- rutile-phase TiO₂ containing 2 Ga and 1 Mo in place of Ti atoms per 16 formula units, most favourable arrangement found, vanishing stress tensor, Fmm2, reference rutile cell axes with a ≤ b: DFT-LDA (remark: the same calculation in r2SCAN+rVV10 missed its lab check; functionals disagree on whether it's polar; the cell is polar, so this may be a frozen ferroelectric's response; undoped rutile TiO2 comes out much too soft) soft-mode frequency (E ∥ a) 23 cm⁻¹, soft-mode frequency (E ∥ b) 23 cm⁻¹, ω_soft (E ∥ c) 77 cm⁻¹, soft-mode dielectric strength normalised to the sum over all polar phonons (E ∥ a) 0.62, soft-mode fraction of the ionic dielectric constant along b 0.62, soft-mode fraction of the ionic dielectric constant along c 0.21
- perovskite SrZrO3 with 2 Y for Sr and 1 Sr vacancy in 8 formula units, lowest arrangement found, stress-free, space group Pm, pseudocubic axes a ≤ b ≤ c: r2SCAN+rVV10 (remark: this method missed its lab check) soft-mode frequency (E ∥ a) 85 cm⁻¹, soft-mode frequency (E ∥ b) 230 cm⁻¹, ω_soft (E ∥ c) 231 cm⁻¹, soft-mode dielectric strength normalised to the sum over all polar phonons (E ∥ a) 0.18, soft-mode fraction of the ionic dielectric constant along b 0.33, soft-mode fraction of the ionic dielectric constant along c 0.14
- a (111) superlattice of rock-salt MgO and CaO, 3 and 1 cation planes in turn, stress-free, space group R-3m, pseudocubic axes a ≤ b ≤ c: r2SCAN+rVV10 (remark: this method missed its lab check) soft-mode frequency (E ∥ a) 355 cm⁻¹, soft-mode frequency (E ∥ b) 355 cm⁻¹, ω_soft (E ∥ c) 355 cm⁻¹, soft-mode dielectric strength normalised to the sum over all polar phonons (E ∥ a) 0.23, soft-mode fraction of the ionic dielectric constant along b 0.23, soft-mode fraction of the ionic dielectric constant along c 0.23
- 8-formula-unit BaTiO₃ perovskite supercell with 2 Na substituted for Ba and 2 Ta for Ti, solid solution modeled by a single SQS, zero applied stress, Cm space group, a ≤ b ≤ c in pseudocubic notation: r2SCAN+rVV10 (remark: this method missed its lab check; the cell is polar, so this may be a frozen ferroelectric's response; its force constants are noisier than usual) soft-mode frequency (E ∥ a) 149 cm⁻¹, soft-mode frequency (E ∥ b) 149 cm⁻¹, ω_soft (E ∥ c) 94 cm⁻¹, soft-mode dielectric strength normalised to the sum over all polar phonons (E ∥ a) 0.14, soft-mode fraction of the ionic dielectric constant along b 0.14, soft-mode fraction of the ionic dielectric constant along c 0.20
- rutile-phase TiO₂ containing 2 Zn and 4 Sb in place of Ti atoms per 12 formula units, lowest arrangement found, stress-free, space group Cmmm, the ideal rutile cell's axes a ≤ b: DFT-LDA (remark: the same calculation in r2SCAN+rVV10 missed its lab check; undoped rutile TiO2 comes out much too soft) soft-mode frequency (E ∥ a) 224 cm⁻¹, soft-mode frequency (E ∥ b) 224 cm⁻¹, ω_soft (E ∥ c) 154 cm⁻¹, soft-mode dielectric strength normalised to the sum over all polar phonons (E ∥ a) 0.17, soft-mode fraction of the ionic dielectric constant along b 0.17, soft-mode fraction of the ionic dielectric constant along c 0.33
- perovskite PbTiO₃ with 6 Ti replaced by Zr in a supercell of 8 formula units, single quasirandom supercell relaxed to zero stress, Cc, pseudocubic axes ordered a ≤ b ≤ c: GGA-PBEsol (remark: the same calculation in r2SCAN+rVV10 missed its lab check; the cell is polar, so this may be a frozen ferroelectric's response) soft-mode frequency (E ∥ a) 71 cm⁻¹, soft-mode frequency (E ∥ b) 71 cm⁻¹, ω_soft (E ∥ c) 80 cm⁻¹, soft-mode dielectric strength normalised to the sum over all polar phonons (E ∥ a) 0.31, soft-mode fraction of the ionic dielectric constant along b 0.31, soft-mode fraction of the ionic dielectric constant along c 0.14
- superlattice of alternating (100) layers of anatase TiO₂ and SnO₂, 2 and 1 cation planes in turn, stress-free, space group Imma, the ideal anatase cell's axes: GGA-PBEsol (remark: the same calculation in r2SCAN+rVV10 missed its lab check) soft-mode frequency (E ∥ a) 153 cm⁻¹, soft-mode frequency (E ∥ b) 79 cm⁻¹, ω_soft (E ∥ c) 304 cm⁻¹, soft-mode dielectric strength normalised to the sum over all polar phonons (E ∥ a) 0.20, soft-mode fraction of the ionic dielectric constant along b 0.18, soft-mode fraction of the ionic dielectric constant along c 0.51
- perovskite SrZrO₃ with 2 La substituting for Sr and 1 Sr vacancy per 8 formula units, min-energy config. found, stress = 0, SG Pm, axes apc ≤ bpc ≤ cpc: GGA-PBEsol (remark: the same calculation in r2SCAN+rVV10 missed its lab check; the cell is polar, so this may be a frozen ferroelectric's response) soft-mode frequency (E ∥ a) 218 cm⁻¹, soft-mode frequency (E ∥ b) 225 cm⁻¹, ω_soft (E ∥ c) 216 cm⁻¹, soft-mode dielectric strength normalised to the sum over all polar phonons (E ∥ a) 0.14, soft-mode fraction of the ionic dielectric constant along b 0.13, soft-mode fraction of the ionic dielectric constant along c 0.11
- perovskite BaTiO₃:In,Nb (1 In_Ti + 1 Nb_Ti per 8 f.u.), lowest-energy config. found, stress = 0, SG Cm, pseudocubic a ≤ b ≤ c: GGA-PBEsol (remark: the same calculation in r2SCAN+rVV10 missed its lab check; the cell is polar, so this may be a frozen ferroelectric's response) soft-mode frequency (E ∥ a) 111 cm⁻¹, soft-mode frequency (E ∥ b) 111 cm⁻¹, ω_soft (E ∥ c) 159 cm⁻¹, soft-mode dielectric strength normalised to the sum over all polar phonons (E ∥ a) 0.13, soft-mode fraction of the ionic dielectric constant along b 0.13, soft-mode fraction of the ionic dielectric constant along c 0.24
- superlattice of alternating rutile TiO₂ and SnO₂ layers in the (101) orientation, cation planes per layer: 3/1, stress: zero, SG Pc, axes: ideal rutile: GGA-PBEsol (remark: the same calculation in r2SCAN+rVV10 missed its lab check; the rutile cell can't hold a distortion that may lower it; functionals disagree on whether it's polar; the cell is polar, so this may be a frozen ferroelectric's response; undoped rutile TiO2 comes out much too soft) soft-mode frequency (E ∥ a) 78 cm⁻¹, soft-mode frequency (E ∥ b) 109 cm⁻¹, ω_soft (E ∥ c) 78 cm⁻¹, soft-mode dielectric strength normalised to the sum over all polar phonons (E ∥ a) 0.18, soft-mode fraction of the ionic dielectric constant along b 0.32, soft-mode fraction of the ionic dielectric constant along c 0.25
- perovskite phase of PbTiO₃, biaxially strained (110) film, ε = +2%, space group P1, pseudo-cubic frame with a ≤ b: r2SCAN+rVV10 (remark: this method missed its lab check; the cell is polar, so this may be a frozen ferroelectric's response; r2SCAN+rVV10 missed a lab check of how strain shifts anatase's soft mode) soft-mode frequency (E ∥ a) 85 cm⁻¹, soft-mode frequency (E ∥ b) 63 cm⁻¹, ω_soft (E ∥ c) 63 cm⁻¹, soft-mode dielectric strength normalised to the sum over all polar phonons (E ∥ a) 0.59, soft-mode fraction of the ionic dielectric constant along b 0.59, soft-mode fraction of the ionic dielectric constant along c 0.85
- Ti-doped rock-salt MgO with 2 Mg vacancies (2 Ti for Mg in 16 formula units), minimum-energy configuration among those sampled, fully optimized, C2/m symmetry, a ≤ b ≤ c in pseudocubic notation: r2SCAN+rVV10 (remark: this method missed its lab check) soft-mode frequency (E ∥ a) 212 cm⁻¹, soft-mode frequency (E ∥ b) 256 cm⁻¹, ω_soft (E ∥ c) 225 cm⁻¹, soft-mode dielectric strength normalised to the sum over all polar phonons (E ∥ a) 0.10, soft-mode fraction of the ionic dielectric constant along b 0.36, soft-mode fraction of the ionic dielectric constant along c 0.11
- perovskite SrZrO3 with 2 Gd for Sr and 1 Sr vacancy in 8 formula units, lowest arrangement found, stress-free, space group Pm, pseudocubic axes a ≤ b ≤ c: DFT-LDA (remark: the same calculation in r2SCAN+rVV10 missed its lab check) soft-mode frequency (E ∥ a) 88 cm⁻¹, soft-mode frequency (E ∥ b) 231 cm⁻¹, ω_soft (E ∥ c) 206 cm⁻¹, soft-mode dielectric strength normalised to the sum over all polar phonons (E ∥ a) 0.20, soft-mode fraction of the ionic dielectric constant along b 0.12, soft-mode fraction of the ionic dielectric constant along c 0.10
- 8-formula-unit BaTiO₃ perovskite supercell with 2 Bi substituted for Ba and 2 Sc for Ti, solid solution modeled by a single SQS, zero applied stress, Cm space group, a ≤ b ≤ c in pseudocubic notation: GGA-PBEsol (remark: the same calculation in r2SCAN+rVV10 missed its lab check; the cell is polar, so this may be a frozen ferroelectric's response) soft-mode frequency (E ∥ a) 62 cm⁻¹, soft-mode frequency (E ∥ b) 62 cm⁻¹, ω_soft (E ∥ c) 44 cm⁻¹, soft-mode dielectric strength normalised to the sum over all polar phonons (E ∥ a) 0.14, soft-mode fraction of the ionic dielectric constant along b 0.14, soft-mode fraction of the ionic dielectric constant along c 0.17
- Ruddlesden-Popper Ca4Hf3O10, (001) film at 0% biaxial strain, space group P21/c, the ideal Ruddlesden-Popper cell's axes a ≤ b: DFT-LDA (remark: the same calculation in r2SCAN+rVV10 missed its lab check; the Ruddlesden-Popper cell can't hold tilts that may lower it; r2SCAN+rVV10 missed a lab check of how strain shifts anatase's soft mode) soft-mode frequency (E ∥ a) 173 cm⁻¹, soft-mode frequency (E ∥ b) 173 cm⁻¹, ω_soft (E ∥ c) 76 cm⁻¹, soft-mode dielectric strength normalised to the sum over all polar phonons (E ∥ a) 0.14, soft-mode fraction of the ionic dielectric constant along b 0.14, soft-mode fraction of the ionic dielectric constant along c 0.14
- superlattice of alternating (001) layers of anatase TiO₂ and SiO₂, cation planes per layer: 2 and 1 alternating, stress: 0, space group: C2/c, axes: ideal anatase cell, a ≤ b: r2SCAN+rVV10 (remark: this method missed its lab check) soft-mode frequency (E ∥ a) 388 cm⁻¹, soft-mode frequency (E ∥ b) 388 cm⁻¹, ω_soft (E ∥ c) 467 cm⁻¹, soft-mode dielectric strength normalised to the sum over all polar phonons (E ∥ a) 0.17, soft-mode fraction of the ionic dielectric constant along b 0.17, soft-mode fraction of the ionic dielectric constant along c 0.76